Calculations on a C atom (in a molecule with no bond to the surface; bonded to H, 2 C and Ru; one of 5 alike) of intact adsorbed (2,4-dimethylpentadienyl)(ethylcyclopentadienyl)ruthenium on a-Al2O3 with OH coverage of 7.2 nm⁻² (coverage 0.90 per nm²) with r2SCAN ΔSCF on r2SCAN+rVV10 geometries (remark: its lab check passed, but had no case like this; one small patch, and a learned potential made the glass; the surface is metastable, as it has a lower form) yield a C 1s BE (vs. E_vac of the adsorbate-free surface, one-point calibration to experiment) of 289.65 eV. Calculations on a free-standing 3.02 nm thick (0001) film of MoP (P-6m2) (19 atomic layers, both faces Mo-terminated, with 5.5 H atoms/nm² adsorbed in an ordered layer on the top face, 300 K, current along [11-20]) with RPBE on rescaled r2SCAN geometries (remark: not checked against measurements) yield a ballistic conductance per unit width of 20.8 G₀/nm, a Sharvin conductance per unit area of 0.529 ×10¹⁵ S/m², a ballistic conductance per unit area relative to bulk of 0.876, a σ/σ_bulk in the constant relaxation time approximation with τ = τ_bulk of 0.578 and a ballistic conductance normalized to the clean-film value in the same crystallographic direction of 0.890. Calculations on CH3C(CH)O* → CH2C(CH)O* + H* on η2-CuAl(001) (Al/Cu-terminated, axis convention b < c < a) with RPBE//rev-vdW-DF2 (remark: not checked against measurements) yield an energy of reaction with all species adsorbed separately of 0.63 eV. With spin-polarized r2SCAN+rVV10 on geometries relaxed without spin, we obtain for a shorted capacitor of polar (Pca21) Hf0.5Zr0.5O2 (001) between Ta-ended TaN(111) electrodes (8 cation planes thick, ordered alloy, rock-salt TaN strained to fit the film, abrupt single-domain model, polarization counted from cubic fluorite, with 1/2 O removed and 1/2 F added for each outermost cation at its top interface, polarized toward the top interface) (remark: not checked against measurements; an electrode reconstructed; an electrode reconstructed in the reference capacitor; includes any change in the interface's reconstruction) an energy change from the stoichiometric interface (relative to O2 and F2 at 0 K, uncorrected) of 0.16 eV per O replaced. With LAK on r2SCAN geometries, we obtain for crystalline BAs (F-43m) containing 6.25 Te_As impurities per hundred As sites (2.3×10²¹ cm⁻³) (periodic array of neutral dopants, at the undoped r2SCAN lattice, no spin-orbit coupling) (remark: the same calculation in HSE06 missed its lab check) a Drude effective mass of the dopant-free host with as many conduction electrons, modelled with rigid bands of 0.419 m0 and an unscreened plasma energy of the undoped host in the rigid-band approximation at the same electron concentration of 2.74 eV. Calculations on a C atom (bonded to 3 H and Al) of intact adsorbed AlMe2Cl on clean, distorted cubic TaN(100) surface (coverage 0.65 per nm²) with r2SCAN+rVV10 (remark: the thin slab distorts; the surface is metastable, as it has a lower form) yield a minimum C–H bond length of 1.09 Å, a longest C-H bond distance of 1.10 Å, a bonded C–Al distance of 1.94 Å and a height along the surface normal, measured from the adsorbate-free slab's topmost heavy atom of 3.5 Å. With DD-r2SCAN, we obtain for Pd_Sn in rutile SnO2 (in its lowest form at each charge) (remark: the supercell may bias an open shell's anisotropy; not checked against measurements) a slope of defect formation energy vs. (001) biaxial tensile strain, charge state -1, Fermi level at VBM of 32 meV/% and a dE_f/dε (uniaxial stress ∥ [100], tensile ε > 0, q = -1, E_F = E_VBM) of 6 meV/%. Calculations on the reaction NH* + O* → OH* + N* on Si-terminated CoSi2(111) precovered with 9.9 N per nm² (1.12 nm² cell) with r2SCAN+rVV10//rev-vdW-DF2 (remark: the same calculation in rev-vdW-DF2 missed its lab check on clean surfaces' barriers; the surface itself rearranges; the layer rearranges into a higher form than its reference, and a lower one may exist; the program warned about an electronic state; may include a further rebuilding of the surface) yield a transition-state energy relative to the separately adsorbed products of 0.32 eV. With RPBE on r2SCAN geometries, we obtain for Y_Nb in a-Ni60Nb40 (mean over sites) (remark: not checked against measurements; a learned potential made the glass; only 1 site gave a value; sites were chosen for an easy hop of the host's atom) a vacancy binding energy, E_b, with a neighbouring Nb vacancy (positive if attractive) of 0.22 eV and a barrier to jump into a neighbouring Nb vacancy of 0.16 eV. With r2SCAN+rVV10, we obtain for an N atom (in C8H20N2OTa; bonded to 2 C and Ta) of the adsorbed product of the step O-Ta(NtBu)(NEt2)2* + H2O → O-Ta(NtBu)(NEt2)(OH)* + HNEt2 (earlier: Ta(NtBu)(NEt2)3 binds at O-H and loses NEt2 as HNEt2) on a-Ta2O5 with OH coverage of 4.7 nm⁻² (coverage 0.79 per nm²) (remark: one small patch, and a learned potential made the glass; the surface is metastable, as it has a lower form; the product may have lower forms) a minimum N–C bond length of 1.46 Å, a longest N-C bond distance of 1.47 Å, a bonded N–Ta distance of 1.95 Å and a height along the surface normal, measured from the adsorbate-free slab's topmost heavy atom of 0.9 Å. Calculations on a Cl atom (in Cl5Si2; bonded to Si; one of 4 alike) of the adsorbed product of the step O-H* + Si2Cl6 → O-Si(SiCl3)Cl2* + HCl (SiCl3 = trichlorosilyl) on hydroxylated β-Ga2O3(010), with 5.8 terminal OH and 5.8 bridging OH per nm² (coverage 0.73 per nm²) with PBEsol ΔSCF on r2SCAN+rVV10 geometries (remark: its lab check passed, but had no case like this; the product may have lower forms) yield a Cl 2p3/2 BE (vs. E_vac of the adsorbate-free surface, one-point calibration to experiment) of 204.92 eV. Calculations on IrO2 (P4_2/mnm) (rutile-type structure, in tension along [110], other stresses relaxed) with r2SCAN (remark: past the first instability in r2SCAN) yield a frequency of the softest non-translational phonon mode in a small supercell under 15% tensile strain (negative values denote imaginary modes) of -1.68 THz.